compound  symmetry  system  method  remark  result
lanthanum disilicide (LaSi2)  I41/amd  La excess of 0.2 at.%  RPBE + transition-state theory with r2SCAN vibrations  the same calculation in r2SCAN missed its lab check on diffusion in compounds; leaves out a mechanism that could be faster; a lower path may exist  Arrhenius activation energy at 300 °C of the net-transport (not tracer) diffusivity of La (in the basal plane) 3.88 eV; log10 of the net-transport (not tracer) diffusivity of La in cm²/s at 100 °C (in the basal plane) -51.5; log10 of the net-transport (not tracer) diffusivity of La in cm²/s at 300 °C (in the basal plane) -33.2; log10 of the net-transport (not tracer) diffusivity of La in cm²/s at 400 °C (in the basal plane) -28.2
Al2La  Fd-3m  Al excess of 0.2 at.%  RPBE + transition-state theory with r2SCAN vibrations  the same calculation in r2SCAN missed its lab check on diffusion in compounds; a lower path may exist  Arrhenius activation energy at 300 °C of the net-transport (not tracer) diffusivity of La 0.77 eV; log10 of the net-transport (not tracer) diffusivity of La in cm²/s at 100 °C -15.7; log10 of the net-transport (not tracer) diffusivity of La in cm²/s at 300 °C -12.1; log10 of the net-transport (not tracer) diffusivity of La in cm²/s at 400 °C -11.1